DFT results

1. MnPb2O4 in P-421c: PBE0 (remark: in its own antiferromagnetic order) net magnetic moment μ 0.00 μB per atom
2. Heusler Ni2MnSn in Fm-3m: MS2 (remark: in its own antiferromagnetic order) net magnetic moment μ 0.00 μB per atom; vs experiment: saturation moment per atom 1.05 μB (L21, spontaneous magnetisation at 4.2 or 5 K)
3. CrSc3O6 in R-3: vdW-DF3-opt2 net magnetic moment μ 0.30 μB per atom
4. Heusler SnTiNi2: LAK net magnetic moment μ 0.00 μB per atom
5. AlNbNi2 in Fm-3m: r²SCAN net magnetic moment μ 0.00 μB per atom
6. filled skutterudite Os4LaSb12: GGA-PBE net magnetic moment μ 0.00 μB per atom
7. FeErO3 orthoferrite: revPBE+D3 (remark: in its own antiferromagnetic order; 4f moments left out) net magnetic moment μ 0.00 μB per atom
8. pyrite-type MnTe2: MS2 (remark: in its own antiferromagnetic order) net magnetic moment μ 0.00 μB per atom
9. CoB in Pnma: PBE+D3 net magnetic moment μ 0.00 μB per atom
10. alpha-Sc: r²SCAN net magnetic moment μ 0.67 μB per atom
11. A15 IrCr3: r²SCAN (remark: in its own antiferromagnetic order) net magnetic moment μ 0.00 μB per atom
12. MnPS3 in C2/m: optB88-vdW (remark: in its own antiferromagnetic order) net magnetic moment μ 0.00 μB per atom